Calculated properties

| compound | symmetry | system | functional | result | measured |
|---|---|---|---|---|---|
| Tc7N | R-3 | spin-orbit: if heavy | linear response in r2SCAN | λ_ep 0.99 | - |
| NbMg2O2F3 | Pmn21 | - | r2SCAN | E_form -3.31 eV/atom | - |
| Ti5Ge3 | P63/mcm | - | phonons alone in r2SCAN, at 300 K | electron mean free path λ at 300 K (r2SCAN, with any SOC correction) 4.4 nm; phonon contribution to the electrical resistivity at 300 K 56.16 μΩ cm | resistivity = 163.9 μΩ cm (298 K) |
| BiSn5Rh6 | P-6 | - | r2SCAN with the coupling to phonons | electronic specific heat coefficient γ calculated with r2SCAN 11.16 mJ/(mol K²) | - |